Simulation summary

## rhombohedral V₃AlBi (R3m, #160)
r2SCAN+rVV10 results
calculated density: 7.01 g cm⁻³
formation energy ΔEcp relative to the most competing phases: 53 meV/atom
cohesion energy: 4.38 eV/atom
density of states at the Fermi level: 0.20 per eV per atom